Calculated properties

Formula & Space group & Case & Method & Remark & Result \\
\hline
ScZrZn2 & Amm2 & - & PBEsol & - & density of states N(E) averaged over approximately E$_{F}$ ± 0.2 eV 0.977 states/eV per atom; Fermi velocity averaged over the Fermi surface 2.375 10⁵ m/s; G$_{Hill}$ 35.73 GPa; E$_{VRH}$ 95.20 GPa; directionally averaged bare plasma frequency 3.076 eV; ⟨ρλ⟩ (orientational average) 15.07 10⁻¹⁶ Ω m² \\
rhombohedral ZnSb$_{2}$S & R3m & - & HSE06+D3(BJ) & - & theoretical band-gap energy 0.8 eV \\
monoclinic ordered Sr$_{0.5}$Ca$_{0.5}$GeSe$_{2}$ & P2/m & +2.4% biaxial strain in the (001) plane, other dimensions held & PBEsol & - & lowest zone-center optical phonon frequency (negative if imaginary) -40.47 1/cm \\
hexagonal Mn$_{3}$Co & P6$_{3}$/mmc & - & PBEsol & - & average volume per atom 10 Å^3/atom \\
tetragonal LaAgGa$_{6}$ & P4/mmm & - & SOGGA11 & - & density of states N(E) averaged over approximately E$_{F}$ ± 0.2 eV 0.259 states/eV per atom \\
orthorhombic BaMgPt$_{2}$O$_{6}$ & Amm2 & - & PBEsol & - & lowest zone-center optical phonon frequency (negative if imaginary) 77.31 1/cm \\
RbOsF6 & R-3m & - & HSE12 & without LO-TO splitting & highest Γ-point phonon frequency 705 1/cm \\
α-germanium(II) selenide & Pnma & -0.5% biaxial strain in the (001) plane & r²SCAN+rVV10 & - & lowest zone-center optical phonon frequency (negative if imaginary) 35.16 1/cm \\
CdIn2SiAs3P & Cm & - & r²SCAN+rVV10 & - & CBM effective mass 0.07 mₑ \\
cubic LiPd$_{2}$Sn & Fm$\bar{3}$m & - & LDA & - & lowest zone-center optical phonon frequency (negative if imaginary) 122.7 1/cm \\
tetragonal Y$_{3}$Au$_{2}$In & P4/mmm & -2% biaxial strain in the (100) plane & WC & - & average volume per atom 23 Å^3/atom \\
ZrTeHCl & R3m & - & HSE06+D3 & - & lowest zone-center optical phonon frequency (negative if imaginary) 137.8 1/cm \\
VPd2Ag & P4/mmm & - & r²SCAN & - & cell length a 2.776 Å; length of lattice vector c 7.773 Å; mass per unit volume 10.30 g/cm³; mean distance to the closest neighbouring atom 2.675 Å \\
tetragonal KNaZnTe$_{2}$ & I$\bar{4}$m2 & - & HSE06 & - & theoretical band-gap energy 1.8 eV \\
InAl3N2As2 & P3m1 & - & PET-MAD-S 1.6 (machine-learned potential) & - & C44 40.11 GPa; isotropic Poisson ratio (VRH) 0.299; polycrystalline longitudinal sound velocity 5.962 km s⁻¹; polycrystalline transverse sound velocity 3.190 km s⁻¹; Debye temperature Θ$_{D}$ from the average sound velocity 409.4 K \\
tetragonal Sc$_{4}$Au$_{4}$Cu$_{3}$Ag & I4mm & - & PBEsol & - & K$_{0}$ 126 GPa \\